When MnCo3 [Pm-3m] (on the lattice of IrCo3) is calculated with DFT (PBE), the lowest optical-branch frequency at the BZ center (negative for an imaginary mode) is 154.8 cm-1.
When ordered GaSb0.5As0.5 [P-4m2, no. 115] is calculated with DFT (PBEsol), the theoretical minimum direct band gap is 0.153 eV. In experiments on GaSb0.5As0.5 (alloy, F-43m), the band gap is 0.81 eV.